Calculated properties

According to RPBE + transition-state theory with r2SCAN vibrations, titanium silicide (TiSi<sub>2</sub>) (space group Cmcm) (0.2 at.% excess Ti) (remark: the same calculation in r2SCAN missed its lab check on diffusion in compounds; leaves out a mechanism that could be faster; a lower path may exist) has an activation energy for net-transport (not tracer) diffusion of Ti along the a axis at 300 °C of 4.55 eV, a base-10 logarithm of the net-transport diffusion coefficient of titanium along [100], as distinct from its tracer value, in cm²/s at 100 °C of -58.6, a base-10 logarithm of the net-transport diffusion coefficient of titanium along [100], as distinct from its tracer value, in cm²/s at 300 °C of -37.3 and a base-10 logarithm of the net-transport diffusion coefficient of titanium along [100], as distinct from its tracer value, in cm²/s at 400 °C of -31.3.

According to RPBE + transition-state theory with r2SCAN vibrations, TiSi (space group Pnma) (stoichiometric crystal) (remark: the same calculation in r2SCAN missed its lab check on diffusion in compounds; leaves out a mechanism that could be faster; a lower path may exist) has a local Arrhenius slope at 300 °C, as an activation energy, of the net-transport (not tracer) diffusivity of Ti in the b direction of 4.68 eV, a log₁₀(D<sub>b</sub> / cm² s⁻¹) for net Ti transport at 100 °C (non-tracer) of -63.2, a log₁₀(D<sub>b</sub> / cm² s⁻¹) for net Ti transport at 300 °C (non-tracer) of -41.1 and a log₁₀(D<sub>b</sub> / cm² s⁻¹) for net Ti transport at 400 °C (non-tracer) of -35.0.

According to PBEsol + transition-state theory with r2SCAN vibrations, Al2Ti (space group Cmmm) (stoichiometric crystal, with the a axis shorter than b) (remark: the same calculation in r2SCAN missed its lab check on diffusion in compounds; a lower path may exist) has an activation energy for net-transport (not tracer) diffusion of Ti along the a axis at 300 °C of 3.80 eV, a base-10 logarithm of the net-transport diffusion coefficient of titanium along [100], as distinct from its tracer value, in cm²/s at 100 °C of -51.8, a base-10 logarithm of the net-transport diffusion coefficient of titanium along [100], as distinct from its tracer value, in cm²/s at 300 °C of -33.9 and a base-10 logarithm of the net-transport diffusion coefficient of titanium along [100], as distinct from its tracer value, in cm²/s at 400 °C of -29.0.

At the RPBE + transition-state theory with r2SCAN vibrations level, Ti5Si3 (space group P63/mcm) (stoichiometric crystal) (remark: the same calculation in r2SCAN missed its lab check on diffusion in compounds; a lower path may exist) shows an activation energy for net-transport (non-tracer) diffusion of Ti along the c axis at 300 °C of 3.29 eV, a lg D of Ti parallel to c at 100 °C, mass-transport diffusivity rather than tracer diffusivity, D in cm² s⁻¹ of -44.5, a lg D of Ti parallel to c at 300 °C, mass-transport diffusivity rather than tracer diffusivity, D in cm² s⁻¹ of -29.1 and a lg D of Ti parallel to c at 400 °C, mass-transport diffusivity rather than tracer diffusivity, D in cm² s⁻¹ of -24.8.